* wurtz-kesterite Ag2ZnSiS4, temperature: 300, bands: hse06, carriers: holes, doping: 19: perturbation theory (r²SCAN) electronic contribution to the dielectric constant as entered in AMSET 5.8
* CaSb2S4 [R-3m]: HSE06 calculated band-gap energy 1.47 eV
* TlGaCr2O8 [C2/m, monoclinic]: r2SCAN magnetic moment per atom 0.00 μB/atom
* Sc2Cr3O12 [Ia-3d, cubic]: r2SCAN atomic volume 14.8 Å³/atom